Simulation summary

La2LuScO6 in No. 146 was studied in SevenNet-l3i5 (machine-learned potential), where its elastic constant C44 equals 40.93 GPa, its highest phonon frequency at q = 0 for the cell used in the calculation equals 572.3 cm-1, its ν (Hill average) equals 0.287, its v_L (polycrystal) equals 5.348 km/s, its polycrystalline transverse sound velocity equals 2.922 km/s and its Debye temperature (elastic) equals 382.3 K.
ordered W0.5Mo0.5N in No. 156 was studied in DFT (PBEsol), where its elastic constant C44 equals 49.91 GPa.
K5Sr2Sb3 in I4/mmm was studied in PET-MAD-S 1.6 (machine-learned potential), where its elastic constant C44 equals 11.23 GPa.
Zn2SeTe in P3m1 was studied in SevenNet-0 (machine-learned potential), where its elastic constant C44 equals 11.53 GPa, its ν (Hill average) equals 0.359, its v_L (polycrystal) equals 3.514 km/s, its polycrystalline transverse sound velocity equals 1.649 km/s and its Debye temperature (elastic) equals 185.1 K.
Nb3C2I in No. 164 was studied in PET-OMAD-S (machine-learned potential), where its elastic constant C44 equals 103.1 GPa.
Within Stillinger-Weber (force field), Zn3SeTe2 in No. 156 is found to have an elastic constant C44 of 25.23 GPa, a ν (Hill average) of 0.321, a v_L (polycrystal) of 4.398 km/s, a polycrystalline transverse sound velocity of 2.260 km/s and a Debye temperature (elastic) of 252.8 K.
ScIn2GaO6 in No. 146 was studied in SevenNet-l3i5 (machine-learned potential), where its elastic constant C44 equals 63.05 GPa, its highest phonon frequency at q = 0 for the cell used in the calculation equals 598.1 cm-1, its ΔH_mix relative to ScIn3O6 (R3) and ScGa3O6 (R3) equals 15.00 meV per atom, its ν (Hill average) equals 0.328, its v_L (polycrystal) equals 6.482 km/s and its polycrystalline transverse sound velocity equals 3.283 km/s.
Experiment gives TlGaTe2 (I4/mcm) a Debye temperature of 155 K (TlSe type). Within DFT (PBE), TlGaTe2 in No. 140 is found to have an elastic constant C44 of 11.76 GPa, a ν (Hill average) of 0.269, a v_L (polycrystal) of 2.326 km/s, a polycrystalline transverse sound velocity of 1.308 km/s and a Debye temperature (elastic) of 136.3 K.
TiNbC in No. 156 was studied in SevenNet-l3i5 (machine-learned potential) (remark: doubtful: the cell is unstable against strain in DFT), where its elastic constant C44 equals 50.62 GPa.
Ag2CuAl in P3m1 was studied in EAM (force field), where its elastic constant C44 equals 28.21 GPa.
Within SevenNet-0 (machine-learned potential), YSiGeTaO8 in I-4 is found to have an elastic constant C44 of 38.86 GPa, a highest phonon frequency at q = 0 for the cell used in the calculation of 812.9 cm-1, a ΔH_mix relative to YGe2TaO8 (I-4) and YSi2TaO8 (I-4) of -2.146 meV per atom, a ν (Hill average) of 0.357, a v_L (polycrystal) of 6.323 km/s and a polycrystalline transverse sound velocity of 2.984 km/s.
ScNbInC in No. 186 was studied in SevenNet-0 (machine-learned potential), where its elastic constant C44 equals 34.17 GPa, its ν (Hill average) equals 0.354, its v_L (polycrystal) equals 5.189 km/s, its polycrystalline transverse sound velocity equals 2.469 km/s and its Debye temperature (elastic) equals 321.5 K.
Within PET-OMAD-S (machine-learned potential), LuScSbBi in No. 160 is found to have an elastic constant C44 of 45.12 GPa, a ν (Hill average) of 0.323, a v_L (polycrystal) of 3.173 km/s, a polycrystalline transverse sound velocity of 1.623 km/s and a Debye temperature (elastic) of 180.6 K.
MnFeTe2 in P-3m1 was studied in PET-OMat-S (machine-learned potential), where its elastic constant C44 equals 44.79 GPa, its ν (Hill average) equals 0.200, its v_L (polycrystal) equals 3.712 km/s, its polycrystalline transverse sound velocity equals 2.272 km/s and its Debye temperature (elastic) equals 278.1 K.
ordered In0.5Ga1.5O3 in No. 146 was studied in r2SCAN meta-GGA, where its elastic constant C44 equals 77.20 GPa, its ν (Hill average) equals 0.315, its v_L (polycrystal) equals 7.005 km/s, its polycrystalline transverse sound velocity equals 3.640 km/s and its Debye temperature (elastic) equals 556.6 K.
Within DFT-LDA, ordered PbTe0.25Se0.75 in No. 160 is found to have an elastic constant C44 of 23.49 GPa, a ν (Hill average) of 0.298, a v_L (polycrystal) of 2.938 km/s, a polycrystalline transverse sound velocity of 1.575 km/s and a Debye temperature (elastic) of 171.3 K.